First-principles data

| compound | space group | method | result |
|---|---|---|---|
| K3TiF8 | Cmcm | HSE06 | calculated minimum direct band gap 4.38 eV |
| K2GeTe3 | P-1 | r2SCAN+rVV10 | calculated minimum direct band gap 1.20 eV; calculated SOC-corrected band gap 0.98 eV |
| Cs2RbCo(CN)6 | P21/c | HSE06 | calculated minimum direct band gap 6.93 eV; calculated SOC-corrected band gap 6.90 eV |
| K2Pu2ZrSe6 | C2/m | HSE06 | calculated minimum direct band gap 2.07 eV |